DFT results

Crystal	System	Method	Wiberg bond order from Te to F	Wiberg bond order from Te to oxo	Lowest Wiberg bond order from Te to hydroxide	Highest Wiberg bond order from Te to hydroxide
aqueous-phase [TeOF(OH)2]−	four-coordinate seesaw, total spin 0	ωB97M-V/SMD//B3LYP-D4 with no outer waters	0.33	1.09	0.55	0.66